Simulation summary

DFT (r2SCAN) run on monoclinic Ti32C24N8F (No. 8), NM calculation finished: formation enthalpy = -1.23 eV/atom
DFT (r2SCAN) run on NdMgCu4 (F-43m) (remark: 4f moments left out) finished: net magnetization = 0.00 Bohr magnetons per atom
DFT (r2SCAN) run on monoclinic Ni2CrSe4 (100) surface (No. 8) finished: surface formation energy = 0.49 J/m2
r2SCAN+rVV10 run on trigonal SrAcIn4Bi4 (No. 164) (remark: with most of the surface rearranged) finished: area-averaged γ of the equilibrium crystal shape (ECS) = 0.394 J/m2, percentage area of the main crystallographic form in the equilibrium habit = 48 %, particle flatness (Wulff model) = 1, elongation ratio of the Wulff shape = 1.09, Wulff crystal sphericity = 0.91, formation energy of a 5-nanometer particle = -0.300 eV/atom